{"formula": "W₂AgLaO₈", "sg": "No. 82", "xc": "DFT (PBEsol)", "atomic volume [Å^3/atom]": 13.7}
{"formula": "YLiBr₄", "sg": "No. 10", "xc": "rev-vdW-DF2", "atomic volume [Å^3/atom]": 29.2}